First-principles data

With rev-vdW-DF2//r²SCAN+rVV10, we obtain for TiCl4 adsorbed on a full inhibitor layer of acetylacetone (enol) (bound by Hacac + NH2* → C5H7O2* + NH3; 3.4 per nm²), less one molecule per cell, on a-Si₃N₄ with 4.3 NH₂/nm² and 4.3 NH/nm² (1.16 nm² cell) (remark: not checked against measurements; one patch of a glass that a learned potential made; the slab has a lower form) an energy of molecular adsorption, with negative values meaning bound of -0.94 eV. With rev-vdW-DF2//r²SCAN+rVV10, we obtain for dicarbonyl(methylcyclopentadienyl)(nitrosyl)molybdenum adsorbed on a full inhibitor layer of acetic acid (bound by AcOH → C2H3O2* + ½ H2; 7.4 per nm²), less one molecule per cell, on bare W(110) surface (1.48 nm² cell) (remark: not checked against measurements) an energy of molecular adsorption, with negative values meaning bound of -0.42 eV. With ωB97M-V//r²SCAN+rVV10, we obtain for HfCl4 adsorbed on a full inhibitor layer of butylphosphonic acid (bound by BuPO3H2 + OH* → PC4H10O3* + H2O; 0.7 per nm²) on methyl-terminated amorphous SiO₂ with residual OH (2.8 Si-CH₃ and 1.4 OH per nm²), a model of SiOCH (1.45 nm² cell) (remark: not checked against measurements; one patch of a glass that a learned potential made; the slab may have a lower form) an energy of molecular adsorption, with negative values meaning bound of -1.77 eV. Calculations on HfCl4 adsorbed on a full inhibitor layer of butylphosphonic acid (bound by BuPO3H2 + OH* → PC4H10O3* + H2O; 3.3 per nm²) on amorphous HfO2 with 6.7 OH per nm² (1.19 nm² cell) with optB88-vdW//r²SCAN+rVV10 (remark: not checked against measurements; it binds more strongly between the inhibitors; one patch of a glass that a learned potential made) yield an energy of molecular adsorption, with negative values meaning bound of -1.25 eV. Calculations on MoF6 adsorbed on a full inhibitor layer of acetic acid (bound by AcOH + OH* → C2H3O2* + H2O; 5.4 per nm²), less one molecule per cell, on amorphous Al₂O₃ with 7.2×10¹⁴ OH/cm² (1.11 nm² cell) with HSE06-D3(BJ)//r²SCAN+rVV10 (remark: not checked against measurements; one patch of a glass that a learned potential made; the reference layer relaxed to a lower form; the slab has a lower form) yield an energy of molecular adsorption, with negative values meaning bound of -0.54 eV. With optB88-vdW//r²SCAN+rVV10, we obtain for MoCl5 adsorbed on a full inhibitor layer of acetylacetone (enol) (bound by Hacac → C5H7O2* + ½ H2; 3.4 per nm²), less one molecule per cell, on pristine TiN(100) (1.78 nm² cell) (remark: not checked against measurements) an energy of molecular adsorption, with negative values meaning bound of -2.95 eV. With rev-vdW-DF2//r²SCAN+rVV10, we obtain for MoCl5 adsorbed on bare Ru(0001) surface (1.01 nm² cell) (remark: this method missed its lab check on desorption) an energy of molecular adsorption, with negative values meaning bound of -5.23 eV. With optB88-vdW//r²SCAN+rVV10, we obtain for MoCl5 adsorbed on a full inhibitor layer of trimethoxy(propyl)silane (bound by Si(nPr)(OMe)3 + H* → SiC5H13O2* + CH4O; 2.0 per nm²) on amorphous TiO₂ with 4.1×10¹⁴ OH/cm² (1.46 nm² cell) (remark: not checked against measurements; one patch of a glass that a learned potential made) an energy of molecular adsorption, with negative values meaning bound of -0.97 eV. Calculations on MoO2Br2 adsorbed on a full inhibitor layer of bis(dimethylamino)dimethylsilane (bound by SiMe2(NMe2)2 → SiC6H17N2* + ½ H2; 2.0 per nm²), less one molecule per cell, on bare Mo(110) (1.54 nm² cell) with r²SCAN+rVV10 (remark: not checked against measurements) yield an energy of molecular adsorption, with negative values meaning bound of -5.97 eV. Calculations on tetrakis(dimethylamido)hafnium adsorbed on a full inhibitor layer of acetylacetone (enol) (bound by Hacac → C5H7O2* + ½ H2; 2.7 per nm²) on bare Cu(111) surface (1.48 nm² cell) with r²SCAN+rVV10 (remark: not checked against measurements; includes a rearrangement of the surface; the inhibitors move aside, over an unknown barrier) yield an energy of molecular adsorption, with negative values meaning bound of -1.17 eV. With ωB97M-V//r²SCAN+rVV10, we obtain for pyridine adsorbed on AlN(0001), with NH2 on three in four of the top Al atoms and NH3 on the rest (1.00 nm² cell) (remark: not checked against measurements; the polar slab has an unscreened field) an energy of molecular adsorption, with negative values meaning bound of -0.60 eV.